First-principles data

r2SCAN linear response, mean field gives Nd$_2$CrN$_3$ (space group Immm, no. 71) a molecular-field Néel point from a linear-response calculation of 1278 K.
r2SCAN linear response, mean field gives Ba$_3$TiTc$_2$O$_9$ (space group P4/mmm, no. 123) a molecular-field Néel point from a linear-response calculation of 1165 K.
r2SCAN linear response, mean field predicts that RbFeTe2 (space group I-4m2) has a molecular-field Néel point from a linear-response calculation of 1028 K.
r2SCAN linear response, mean field gives Na$_2$Ba$_2$Ir$_2$O$_9$ (space group P$\bar{3}$m1, no. 164) (transition: Néel) a molecular-field Néel point from a linear-response calculation of 401 K.
r2SCAN linear response, mean field gives Tl4Cu2Fe4O9 (space group P-1) (transition: Néel) a molecular-field Néel point from a linear-response calculation of 1444 K.
r2SCAN linear response, mean field gives Sr$_2$MnP$_2$ (space group Cmc2$_1$, no. 36) a molecular-field Néel point from a linear-response calculation of 307 K.
r2SCAN linear response, mean field predicts that CaFe$_2$S$_4$ (space group Cccm, no. 66) has a molecular-field Néel point from a linear-response calculation of 1755 K.
r2SCAN linear response predicts that ferric antimonate (space group I4$_1$md, no. 109) (transition: Néel) has a molecular-field Néel point from a linear-response calculation of 481 K, a paramagnetic Curie temperature θ$_p$ from linear-response theory of -657 K and a width of the magnon spectrum calculated by linear response of 53 meV.